DFT results

When the (11-20) face of SrHfCO (R3m) (5.2 Å film) is calculated with DFT-PBE, the γ_surf is 1.56 J/m2.
We ran DFT-PBE on the (0001) face of ReRu3 (P6_3/mmc) (4.3 Å film) and found that its γ_surf is 2.58 J/m2.
When the (0001) face of MgAl2 (P-3m1) (21.5 Å film) is calculated with rSCAN (remark: doubtful: it includes the strain energy of another functional's geometry), the γ_surf is 0.96 J/m2.
We ran PBE+D3 on the (10-10) face of wurtzite AlN (16.1 Å film) (remark: doubtful: it includes the strain energy of another functional's geometry) and found that its γ_surf is 2.78 J/m2.
When the (0 1 0) face of Sc5InN6 (Cmmm) (6.8 Å film) is calculated with MACE-MPA-0 (machine-learned potential), the γ_surf is 1.38 J/m2.
We ran DFT-PBEsol on the (11-20) surface of NiAl6 (R-3m) (7.0 Å film) and found that its γ_surf is 1.28 J/m2.
When the (11-20) surface of TaNbCP (P-6m2) (8.1 Å film) is calculated with SevenNet-l3i5 (machine-learned potential) (remark: doubtful: the cells may differ in a second way, such as a distortion that only some of them made, so their differences needn't come from the stated change), the γ_surf is 0.65 J/m2.
We ran DFT-r2SCAN on the (10-10) face of Pb2SSe (R-3m) (6.1 Å film) (remark: doubtful: it includes the strain energy of another functional's geometry) and found that its γ_surf is 0.42 J/m2.
We ran DFT-PBE on the (0 1 0) face of PdNiGeSi (Pmn2_1) (5.7 Å film) and found that its γ_surf is 1.22 J/m2.
When the (1 1 0) face of Ga2SeS (Pmn2_1) (10.4 Å film) is calculated with LAK (remark: doubtful: it includes the strain energy of another functional's geometry), the γ_surf is 0.52 J/m2.
When the (11-20) face of Sn4C3Ge (P3m1) (9.4 Å film) is calculated with DFT-PBEsol (remark: doubtful: it includes the strain energy of another functional's geometry), the γ_surf is 0.99 J/m2.
When the (1 0 0) face of Ta2O5 (Cmmm) (7.7 Å film) is calculated with DFT-PBE, the γ_surf is 0.58 J/m2.
We ran DFT-PBEsol on the (11-20) face of VBGe2 (P3m1) (5.4 Å film) and found that its γ_surf is 0.79 J/m2.
When the (0 1 0) face of CoNiB2 (Amm2) (8.6 Å film) is calculated with SevenNet-l3i5 (machine-learned potential), the γ_surf is 2.27 J/m2.
When the (0001) surface of AuAg3 (P63/mmc) (9.4 Å film) is calculated with PET-MAD-S 1.6 (machine-learned potential), the γ_surf is 0.90 J/m2.
When the (0001) face of C40 MoSi2 (6.6 Å film) is calculated with DFT-PBE, the γ_surf is 2.03 J/m2.